crystal; space group; system; functional; remark; result
alpha-Al2O3; R-3c; interstitial Ni; r²SCAN with HSE06 band edges; -; "zero-phonon transition energy for hole capture by the q = +1 defect 4.65 eV; reorganisation energy λ for hole capture by a centre of charge +1 1.52 eV; ⟨ħω⟩ (h⁺ capture, initial q = +1) 82 meV; Huang–Rhys factor S (lower bound, hole capture, q = +1) 18.6; classical barrier for nonradiative hole capture in charge state +1 1.62 eV; PL band maximum ħω_max for radiative capture of a VBM hole in charge state +1 3.13 eV"
clinopyroxene MgGeO₃; -; -; r²SCAN with HSE06 band edges; -; "p-type limit of E_F − E_V 1.36 eV; n-type Fermi-level limit below the conduction band edge -0.22 eV"
AcCl3; P63/m; interstitial Cl, in the growth that favours it most; r²SCAN+rVV10 with HSE06 band edges; further charges may be stable; "formation energy in the +1 charge state with the Fermi level at the valence band maximum 0.54 eV; formation energy in the 0 charge state with the Fermi level at the valence band maximum 2.42 eV; formation energy in the -1 charge state with the Fermi level at the valence band maximum 5.58 eV"
AuAlIn; #225; random alloy; r2SCAN meta-GGA; -; "ΔE_mix 54.6 meV per atom; symmetric Margules parameter W 0.328 eV per shared site; mass per unit volume 9.05 g/cm³; volume expansion relative to Vegard's rule -0.1 %"